Calculated properties

Q: What does LAK on r²SCAN geometries give for a Zn atom (bonded to 4 O and 1 H; to 5 O without the defect; 1.87 Å from the defect) at an O vacancy holding one H (charge -1; as H on metal; the missing O was bonded to 1 In, 1 Ga and 2 Zn; nearest metals Zn at 2.0 Å, In at 2.1 Å, Zn at 2.3 Å, Ga at 2.4 Å and Zn at 2.9 Å) in amorphous In-Ga-Zn oxide (In:Ga:Zn = 5:1:6) (remark: such values missed their lab check; a learned potential made the glass; it may ionize in a larger cell; metals trap two of the electrons, and in HSE06 such forms are almost never as stable as charge +1)?
A: The ⁶⁷Zn quadrupolar coupling constant C_Q is -13.1 MHz.

Q: What does r2SCAN give for a pair made of a C self-interstitial and antisite C on the Si sublattice in 4H-carborundum in P63mc (4H polytype, charge state +1, point group Cs)?
A: The shortest C–C bond length at the defect is 1.401 angstrom and the total spin moment m_spin is 1 μ_B.

Q: What does transition-state theory on r²SCAN+rVV10 give for the reaction N-H* + SiH(NMe2)3 → N-Si(NMe2)3* + H2 (SiH(NMe2)3 = tris(dimethylamino)silane) on a-Si3N4 surface bearing 4.3 NH2 groups and 4.3 NH groups per nm² (in-plane cell area 1.16 nm², pressure of the gas 10 Pa) (remark: this method missed its lab check on sticking probabilities; its edge-sharing tetrahedra may be unusually reactive; one patch of a glass that a learned potential made; the adsorbed and transition states count from slightly different forms of the surface; the slab has a lower form; with estimated vibrations)?
A: The log10 of the site-normalized net reaction rate in s⁻¹ at 150 °C, with competing channels neglected is -14.4, the log10 of the site-normalized net reaction rate in s⁻¹ at 250 °C, with competing channels neglected is -12.2, the log10 of the site-normalized net reaction rate in s⁻¹ at 350 °C, with competing channels neglected is -10.6 and the log10 of the site-normalized net reaction rate in s⁻¹ at 450 °C, with competing channels neglected is -9.5.

Q: What does RPBE give for substitutional Al on the Si site in fluorite-type cobalt disilicide (remark: not checked against measurements)?
A: The principal value of the isotropic elastic dipole tensor, P (positive = expansive) is 3.6 eV.

Q: What does PBE0-D3(BJ)//ωB97X-D3(BJ) give for the gas-phase bond fission of SiOBr2 yielding SiOBr + Br (remark: not checked against measurements)?
A: The energy required to break the bond at T = 0 K is 3.51 eV.

Task: estimate the PBEsol ΔSCF on r²SCAN+rVV10 geometries result for a surface O atom (bonded to 3 Mo; level with the surface's top heavy atom; one of 8 alike) of Mo(110), with half a layer of O in threefold hollows (2×1).
Answer: O 1s core-level binding energy relative to EF (calibrated against one experimental peak) 530.40 eV

Task: estimate the ωB97X-D3(BJ) result for gaseous MoO(OH) (name: hydroxooxomolybdenum).
Answer: zero-point energy EZP 0.426 eV

Q: What does r²SCAN ΔSCF give for a Ga atom (with a share of the trapped electrons; neighbours O at 1.94, 1.96, 1.96 and 1.98 Å; nearest metal Ga at 2.58 Å; 1.76 Å from the defect) at an O vacancy (charge 0; the missing O was bonded to 2 Ga and 1 Zn; nearest metals Ga at 1.6 Å, Ga at 1.8 Å, Zn at 2.5 Å, Ga at 3.0 Å and Ga at 3.3 Å) in amorphous gallium-zinc oxide (5:1 Ga:Zn) (remark: not checked against measurements; a learned potential made the glass)?
A: The Ga 2p core-level binding energy shift relative to the Ga average in the defect-free film is -0.32 eV.

Q: What does PBEsol ΔSCF on r²SCAN+rVV10 geometries give for a C atom (in C5H8O2; bonded to 2 C and O) of reacted acetylacetone (enol) (turned into C6H11O2 (with CH3 from the slab, on Si)) on TMS-functionalized α-cristobalite SiO2(101) with 2.4 O-TMS and 2.4 OH per nm² (coverage = 0.61/nm2) (remark: not checked against measurements; one of several forms of this termination; other products may be lower)?
A: The ΔEb(C 1s) relative to the C site in an isolated Hacac molecule bonded to O and 2 C (non-H neighbors at 1.25, 1.43 and 1.50 Å) is -2.15 eV.

Q: What does r²SCAN+rVV10 give for a T-phase (P42/nmc) HfO2 (001) film with 6 layers of metal ions and vacuum on both sides (Miller indices referred to a 3.6 × 3.6 × 5.2 Å cell, under -1.5% biaxial strain, clean surfaces) (remark: not checked against measurements)?
A: The σ11 for bulk material strained to match the film (axis 1 along the 4.97 Å in-plane cell edge, tension positive) is -10.03 GPa, the in-plane stress perpendicular to the 4.97 Å cell edge in the bulk crystal at the same strain (tensile positive) is -10.03 GPa, the magnitude of σxy in the identically strained bulk (x along the 4.97 Å cell edge, y in-plane) is 0.04 GPa, the surface stress fxx (x along the 4.97 Å cell edge, tensile > 0) is 3.26 N/m, the in-plane surface stress normal to the 4.97 Å lattice vector (positive = tensile) is 3.26 N/m and the absolute value of the shear surface stress τxy with x parallel to the 4.97 Å lattice vector is 6.29 N/m.

Task: estimate the r2SCAN result for an In atom (bonded to 5 O; 2.79 Å from the defect) at an O vacancy (charge +2; the missing O was bonded to 2 In and 2 Zn; nearest metals In at 2.4 Å, Zn at 2.7 Å, In at 2.8 Å, Zn at 3.2 Å and In at 3.6 Å) in a-InGaZnO (In:Ga:Zn = 2:1:2) (remark: not checked against measurements; a learned potential made the glass; includes a lasting rearrangement of the glass; without the cell's charged background, about 0.2 eV higher per unit of positive charge; with the core hole its sign may differ).
Answer: In 1s BE shift (initial state only) vs. mean In BE of the defect-free film -0.13 eV and defect-induced initial-state shift in the In 1s binding energy of the same atom -0.40 eV

Q: What does RPBE ΔSCF on r²SCAN+rVV10 geometries give for a surface Ti atom (bonded to 5 N, and to N of the adsorbate; level with the adsorbate-free surface's top heavy atom; one of 2 alike) beside the adsorbed product of the step HfCp(NMe2)3 → Hf(C5H5)(NMe2)2* + NMe2* on pristine TiN (100) facet (coverage = 0.86/nm2) (remark: its lab check passed, but had no case like this; the program warned about the relaxation's electronic state; the product may have lower forms)?
A: The ΔBE(Ti 2p3/2) vs. the substrate peak is -0.03 eV.

Task: estimate the r²SCAN-D4/SMD//B3LYP-D4 result for Ga-As bond breaking by H2O in the water-solvated Ga(OH)2(H2O)-AsH2 cluster model of GaAs (hydrolysis in pure H₂O, 4 explicit waters in addition to the reactants) (remark: this method missed its lab check; the change with temperature is unreliable; the metal has fewer neighbors than in many solids, so may react far more easily than its film; the metal may hold too few waters; ωB97M-V's barriers on metals are below measured ones).
Answer: decadic logarithm of the Eyring–Polanyi rate per bond in s⁻¹ at 80 °C in neat water 2.5 and decadic logarithm of the Eyring–Polanyi rate per bond in s⁻¹ at 160 °C in neat water 3.3

Q: What does DD-r²SCAN give for Na on Mg's site in MgO in Fm-3m (in its lowest form at each charge) (remark: the supercell may bias an open shell's anisotropy; not checked against measurements)?
A: The lowest principal elastic dipole moment at charge 0 (positive sign: defect expands the lattice) is 6.7 eV, the intermediate eigenvalue of the elastic dipole tensor in charge state 0 (positive for lattice expansion) is 6.9 eV and the largest principal value of the elastic dipole tensor in charge state 0 (positive for lattice expansion) is 6.9 eV.

Q: What does r2SCAN give for an O vacancy (charge +1; the missing O was bonded to 1 In and 3 Zn; nearest metals Zn at 2.0 Å, In at 2.1 Å, Zn at 2.2 Å, Zn at 2.5 Å and Zn at 3.4 Å) in amorphous InGaZnO4 (a-InGaZnO4) (remark: not checked against measurements; a learned potential made the glass; it may ionize in a larger cell; this form is never the stable one in HSE06)?
A: The RMS field spread σB of the whole In, Ga and H EPR hyperfine pattern about its center of gravity is 287.5 mT, the overall ESR hyperfine broadening from In, Ga and H nuclei (standard deviation σ, single dominant nucleus excluded) is 26.2 mT and the spin participation ratio (as a fraction of a cell of about 170 atoms) is 0.066.

Q: What does HSE06 give for a pair made of substitutional Zn on the Ga site and substitutional O on the P site in 3C-gallium(III) phosphide (net spin moment: 0 μB for charge 0, 1 μB for charge -1) (remark: one charge is never the lowest (negative U); such energies were too low in their lab check)?
A: The vertical photoluminescence energy for electron capture at charge 0 is 0.12 eV, the vertical photoionisation energy for electron release from charge state -1 is 0.96 eV, the classical (Franck-Condon) emission energy for radiative hole capture at charge -1 is 1.30 eV and the vertical valence-band-to-defect transition energy, initial charge 0 is 2.14 eV.